DFT results

| compound | symmetry | method | electric field gradient V_zz at Cd [×10²¹ V/m²] | cadmium electric field gradient (EFG) asymmetry parameter | electric field gradient V_zz at Se [×10²¹ V/m²] | selenium electric field gradient (EFG) asymmetry parameter |
|---|---|---|---|---|---|---|
| Tl2CdSe4 | I-4, #82 | r2SCAN+rVV10 | -1.45 | 0.00 | -18.4 | 0.55 |